Simulation summary

Within r²SCAN+rVV10, Th5GaSe4 in I4/m is found to have a Th 5f orbital occupancy per atom of 0.6, a Th 5f-band center vs. EF (occupied states) of -1.77 eV, a Se 4p orbital occupancy per atom of 4.2 and a Se 4p-band center vs. EF (occupied states) of -4.99 eV.
Within r²SCAN+rVV10, GdI2Cl in C2/m is found to have a Gd 5d orbital occupancy per atom of 1.7, a Gd 4f orbital occupancy per atom of 7.1, an occupied Gd 4f band center relative to the valence band maximum of -4.53 eV, an I 5p orbital occupancy per atom of 5.3, an occupied I 5p band center relative to the valence band maximum of -1.29 eV and a Cl 3p orbital occupancy per atom of 5.4.
Within r²SCAN+rVV10, CaRb6Br8 in R-3 is found to have a Rb 4p orbital occupancy per atom of 6.0, an occupied Rb 4p band center relative to the valence band maximum of -9.06 eV, a Br 4p orbital occupancy per atom of 5.8 and an occupied Br 4p band center relative to the valence band maximum of -0.76 eV.
Within DFT (r2SCAN), Ru2WMg in Fm-3m is found to have a W 5d orbital occupancy per atom of 4.8, a W 5d-band center vs. EF (occupied states) of -3.63 eV, a Ru 4d orbital occupancy per atom of 7.5 and a Ru 4d-band center vs. EF (occupied states) of -2.98 eV.
Within DFT (r2SCAN), Cs2NaMnC6N6 in P21/c is found to have a N 2p orbital occupancy per atom of 3.6 and an occupied N 2p band center relative to the valence band maximum of -3.69 eV.
Sc8CoGa3 in P63mc was studied in DFT (r2SCAN), where its Ga 4p orbital occupancy per atom equals 2.9 and its Ga 4p-band center vs. EF (occupied states) equals -1.90 eV.
LuO4I in Pca21 was studied in r²SCAN+rVV10, where its Lu 5d orbital occupancy per atom equals 1.2, its occupied Lu 5d band center relative to the valence band maximum equals -2.79 eV, its Lu 4f orbital occupancy per atom equals 14, its occupied Lu 4f band center relative to the valence band maximum equals -1.80 eV, its I 5p orbital occupancy per atom equals 2.2 and its occupied I 5p band center relative to the valence band maximum equals -5.99 eV.
Within DFT (r2SCAN), AlMgAgF6 in P-31c is found to have an Ag 4d orbital occupancy per atom of 10, an occupied Ag 4d band center relative to the valence band maximum of -0.53 eV, an Al 3p orbital occupancy per atom of 0.5, an occupied Al 3p band center relative to the valence band maximum of -5.69 eV, a F 2p orbital occupancy per atom of 5.7 and an occupied F 2p band center relative to the valence band maximum of -4.45 eV.